Simulation summary

ScHfNi (space group P4/nmm, #129)
functional: r2SCAN-L
density of states within about 0.2 eV of the Fermi level: 0.932 states/eV per atom

SrFeCoSi2 (space group I-4m2, #119), under biaxial strain of +1.5% in the (001) plane
functional: rSCAN
density of states within about 0.2 eV of the Fermi level: 0.535 states/eV per atom

V6InSb (space group Pm-3, #200)
functional: GGA-PBEsol
density of states within about 0.2 eV of the Fermi level: 1.506 states/eV per atom
shear modulus (Hill average): 31.77 GPa
Young's modulus (Hill average): 89.95 GPa
elastic constant C11: 259.7 GPa
elastic constant C12: 136.3 GPa
elastic constant C44: 19.68 GPa

HfPtNiZn (space group F-43m, #216)
functional: HSE
density of states within about 0.2 eV of the Fermi level: 0.449 states/eV per atom
mean Fermi velocity: 6.537 10⁵ m/s

NbRuSi2 (space group P4/nmm, #129)
functional: HSE12s
density of states within about 0.2 eV of the Fermi level: 0.473 states/eV per atom

B3N2As (space group P3m1, #156)
functional: HSE
density of states within about 0.2 eV of the Fermi level: 0.050 states/eV per atom

YAgAs (space group P-6m2, #187), at the lattice parameters of YPdAs
functional: optB88-vdW
density of states within about 0.2 eV of the Fermi level: 0.562 states/eV per atom
mean Fermi velocity: 4.372 10⁵ m/s

TiZrC (space group R-3m, #166)
functional: HISS
density of states within about 0.2 eV of the Fermi level: 0.430 states/eV per atom